Crystal	Space group	Case	Method	Result	experimental value
Mn3 Na1 O6	C2/m	-	DFT-r2SCAN	V/N 11.7 Å3/atom	-
alpha-Ga2O3	-	(11-20) surface plane, 7.5 Å thick	DFT-r2SCAN	EA 5.16 eV	Ga2O3 (C2/m): electron affinity = 4 eV
C4 N1 Zr8	R-3m	-	HISS	V/N 15.6 Å3/atom	-
Al1 Ga1 In1 P3	Cmc21	(110) surface plane, 11.6 Å thick	DFT-HSE06	EA 3.56 eV	-